DFT results

compound & symmetry & system & method & remark & result \\
\hline
a-In-Ga-Zn-O (In:Ga:Zn = 1:1:2) containing an O_i defect & - & at a site where it rests at charge 0 as a peroxide ion, with O bonded to Ga at 1.89 Å, Ga at 1.97 Å, and O bonded to Zn at 2.10 Å, In at 2.14 Å, Fermi level at the conduction band minimum, against ½O2 & r2SCAN & a learned potential made the glass; not checked against measurements, and a related check on crystals missed; one site in one model; includes a lasting rearrangement of the glass & formation energy of the defect in the -2 charge state -1.29 eV \\
a-InGaZnO (In:Ga:Zn = 4:1:1) & - & O atom (of a hydroxyl; neighbours Ga at 1.92 Å (which has 5 O), In at 2.08 Å (5 O); H at 0.980 Å; 0.98 Å from the defect) at interstitial H (charge +1; as a hydroxyl; nearest metals Zn at 2.3 Å, Ga at 2.5 Å, In at 2.6 Å, In at 3.4 Å and In at 3.4 Å) & r²SCAN with half a core hole & such values missed their lab check; a learned potential made the glass; includes a lasting rearrangement of the glass & O K-edge XANES onset shift (same atom, with defect minus without) 2.23 eV; ΔE_centroid (O K-edge XAS, relative to the same atom without the defect) 1.61 eV \\
hafnon (HfSiO4) & - & Si vacancy neighboring a Ti-for-Hf substitution, in its lowest form at each charge & HSE06 & not checked against measurements & relaxation volume in charge state -1 with the Fermi level at the valence band maximum 2.9 Å3; trace of the relaxation volume tensor for q = -1, EF at the CBM -1.0 Å3 \\
bare (110)-oriented Mo & - & band of the antisymmetric deformation of CH3 bonded to N (the lower in wavenumber of 2 such; 2 modes per cell) at the reacting site after the step SiMe3(NMe2) → SiMe3* + NMe2*, 1.1 nm² cell & rev-vdW-DF2 & not checked against measurements; the product may have lower forms & IR band intensity per simulation cell (electric field along the surface normal) 0.0 km/mol \\
interstitial hydrogen in amorphous In2O3 & - & - & HSE06 (relaxed in HSE06) & a learned potential made the glass; not checked against measurements; in r2SCAN it would probably ionise first at some sites; a larger cell would probably lower r2SCAN's barrier at some sites & σ of the lowest single-hop Em over sites (H transfer from metal to metal, charge -1) 0.34 eV \\
ZrSiO4 & I41/amd & N on O's site next to N on O's site, charge +1, spin 1/2, about C1 symmetry, nucleus: Si with 3 O at 1.60 to 1.61 Å and 1 N at 1.78 Å, 1.78 Å from the atom with the most spin & r²SCAN on HSE06 geometries & a lower, rearranged state exists & site spin magnetisation (Voronoi-cell integration) 0.008 electrons \\
2H-MoSe2 (P63/mmc) substitutionally doped with titanium to 6.7×10²⁰ cm⁻³ (4.17% of the molybdenum sites) & - & bulk layered crystal, periodic array of neutral dopants, at the undoped r2SCAN+rVV10 lattice, no spin-orbit coupling & r²SCAN on r²SCAN+rVV10 geometries & the same calculation in HSE06 missed its lab check & theoretical shift in band-gap energy when the undoped host is given as many holes, balanced by a uniform negative background charge 0.014 eV \\
bare Cu(111) & - & O atom (bonded to C and Hf; one of 2 alike) of intact adsorbed Hf(OtBu)4, coverage 0.67 per nm² & r²SCAN ΔSCF on r²SCAN+rVV10 geometries & its lab check passed, but had no case like this & O 1s binding energy (referenced to the Fermi level, calibrated to one measured line) 530.99 eV \\